Simulation summary

Q: What does r2SCAN ΔSCF give for the Cd_Ga-Ga_i complex in alpha-gallium nitride (charge 0, atom: Cd with 4 N at 2.12 to 2.29 Å and 1 Ga at 2.71 Å, part of the defect) (remark: such values missed their lab check, which had only other elements)?
A: The Cd 3d core-level shift with respect to Cd_Ga in the -1 charge state is 0.99 eV, the initial-state Cd 3d binding-energy shift with respect to the Cd_Ga defect with charge -1 is 1.04 eV and the core-hole screening contribution to the Cd 3d binding-energy shift with respect to substitutional Cd_Ga with charge -1 is -0.05 eV.